DFT results

[r2SCAN+rVV10 on rev-vdW-DF2 geometries] clean copper (100) surface, ordered monolayer of the thiol C2H6S (R-SH → RS* + ½ H2, R = ethyl), 5.26 × 10¹⁴ molecules/cm², 2 per cell (remark: not checked against measurements; without the metal adatoms that real thiolates bind): reaction energy per molecule relative to the uncoated surface and gas-phase molecules (negative = favorable) = -1.81 eV
[r2SCAN+rVV10 on rev-vdW-DF2 geometries] clean cobalt (0001) surface, ordered monolayer of the phosphonic acid C11H25O4P (R-PO(OH)2 → RPO3H* + ½ H2, R = 11-hydroxyundecyl), 3.81 × 10¹⁴ molecules/cm², 1 per cell (remark: not checked against measurements): reaction energy per molecule relative to the uncoated surface and gas-phase molecules (negative = favorable) = -2.82 eV, Φ_bare = 5.12 eV
[r2SCAN+rVV10 on rev-vdW-DF2 geometries] pristine anatase TiO2(101), ordered monolayer of the amine C18H39N (R-NH2 → RNH2*, R = octadecyl), 5.17 × 10¹⁴ molecules/cm², 2 per cell (remark: not checked against measurements): reaction energy per molecule relative to the uncoated surface and gas-phase molecules (negative = favorable) = -2.65 eV
[optB88-vdW on rev-vdW-DF2 geometries] bare W(110), ordered monolayer of the alcohol C12H26O (R-OH → RO* + ½ H2, R = dodecyl), 4.72 molecules per nm², 1 per cell (remark: not checked against measurements): reaction energy per molecule relative to the uncoated surface and gas-phase molecules (negative = favorable) = -2.87 eV
[rev-vdW-DF2] pristine m-HfO2(001), ordered monolayer of the phosphonic acid C10H6F17O3P (R-PO(OH)2 → RPO3H* + H*, R = 1H,1H,2H,2H-perfluorodecyl, H* on a surface anion), 2.53 × 10¹⁴ molecules/cm², 2 per cell (remark: not checked against measurements; protons moved, so the layer isn't quite the equation's product; includes a rearrangement of the surface): reaction energy per molecule relative to the uncoated surface and gas-phase molecules (negative = favorable) = -4.49 eV, area-normalised energy of reaction between the uncoated substrate and the vapour (negative when exothermic) = -11.3 eV/nm²
[BEEF-vdW on rev-vdW-DF2 geometries] pristine m-WO3(001), ordered monolayer of the thiol C18H38S (R-SH → RS* + H*, R = octadecyl, H* on a surface anion), 1.84 × 10¹⁴ molecules/cm², 1 per cell (remark: not checked against measurements; protons moved, so the layer isn't quite the equation's product): reaction energy per molecule relative to the uncoated surface and gas-phase molecules (negative = favorable) = -1.67 eV
[BEEF-vdW on rev-vdW-DF2 geometries] α-Al2O3 (surface orientation (0001), no adsorbates), ordered monolayer of C6H6O (R-OH → RO* + H*, R = phenyl, H* on a surface anion), 3.41 × 10¹⁴ molecules/cm², 2 per cell (remark: not checked against measurements): reaction energy per molecule relative to the uncoated surface and gas-phase molecules (negative = favorable) = -1.85 eV
[BEEF-vdW on rev-vdW-DF2 geometries] clean silver (111) surface, ordered monolayer of the phosphonic acid C10H6F17O3P (R-PO(OH)2 → RPO3H* + ½ H2, R = 1H,1H,2H,2H-perfluorodecyl), 2.78 × 10¹⁴ molecules/cm², 1 per cell (remark: not checked against measurements): reaction energy per molecule relative to the uncoated surface and gas-phase molecules (negative = favorable) = -1.60 eV, Φ_bare = 4.65 eV
[optB88-vdW on rev-vdW-DF2 geometries] clean molybdenum (110) surface, ordered monolayer of the alcohol C18H38O (R-OH → RO* + ½ H2, R = octadecyl), 4.09 × 10¹⁴ molecules/cm², 2 per cell (remark: not checked against measurements): reaction energy per molecule relative to the uncoated surface and gas-phase molecules (negative = favorable) = -3.80 eV
[BEEF-vdW on rev-vdW-DF2 geometries] clean ruthenium (0001) surface, ordered monolayer of the phosphonic acid C4H11O3P (R-PO(OH)2 → RPO3* + H2, R = butyl), 3.97 × 10¹⁴ molecules/cm², 1 per cell (remark: not checked against measurements): reaction energy per molecule relative to the uncoated surface and gas-phase molecules (negative = favorable) = -1.69 eV, Φ_bare = 5.23 eV
[rev-vdW-DF2] clean TiN(100) surface, ordered monolayer of the phosphonic acid C11H25O3P (R-PO(OH)2 → RPO3H* + ½ H2, R = undecyl), 3.74 × 10¹⁴ molecules/cm², 1 per cell (remark: not checked against measurements): reaction energy per molecule relative to the uncoated surface and gas-phase molecules (negative = favorable) = -3.88 eV, area-normalised energy of reaction between the uncoated substrate and the vapour (negative when exothermic) = -14.5 eV/nm², Φ_bare = 3.20 eV
[rev-vdW-DF2] bare wurtzite ZnO(10-10), ordered monolayer of the phosphonic acid C12H27O3P (R-PO(OH)2 → RPO3H* + H*, R = dodecyl, H* on a surface anion), 2.98 × 10¹⁴ molecules/cm², 1 per cell (remark: not checked against measurements; protons moved, so the layer isn't quite the equation's product): reaction energy per molecule relative to the uncoated surface and gas-phase molecules (negative = favorable) = -3.97 eV, area-normalised energy of reaction between the uncoated substrate and the vapour (negative when exothermic) = -11.8 eV/nm²
[r2SCAN+rVV10 on rev-vdW-DF2 geometries] clean tantalum (110) surface, ordered monolayer of the thiol C2H6S (R-SH → RS* + ½ H2, R = ethyl), 4.35 × 10¹⁴ molecules/cm², 1 per cell (remark: not checked against measurements): reaction energy per molecule relative to the uncoated surface and gas-phase molecules (negative = favorable) = -3.16 eV, Φ_bare = 5.01 eV
[r2SCAN+rVV10 on rev-vdW-DF2 geometries] clean Cu2O(111) surface, ordered monolayer of the thiol C2H6S (R-SH → RS* + H*, R = ethyl, H* on a surface anion), 3.23 × 10¹⁴ molecules/cm², 1 per cell (remark: not checked against measurements; a non-stoichiometric surface may be more stable; includes a rearrangement of the surface): reaction energy per molecule relative to the uncoated surface and gas-phase molecules (negative = favorable) = -2.01 eV
[r2SCAN+rVV10 on rev-vdW-DF2 geometries] clean iridium (111) surface, ordered monolayer of the thiol C12H26S (R-SH → RS* + ½ H2, R = dodecyl), 3.93 × 10¹⁴ molecules/cm², 1 per cell (remark: not checked against measurements; a thicker slab probably binds a little more strongly): reaction energy per molecule relative to the uncoated surface and gas-phase molecules (negative = favorable) = -2.89 eV
[BEEF-vdW on rev-vdW-DF2 geometries] clean nickel (111) surface, ordered monolayer of the thiol C4H10S (R-SH → RS* + ½ H2, R = butyl), 3.85 × 10¹⁴ molecules/cm², 1 per cell (remark: not checked against measurements): reaction energy per molecule relative to the uncoated surface and gas-phase molecules (negative = favorable) = -1.37 eV, Φ_bare = 5.28 eV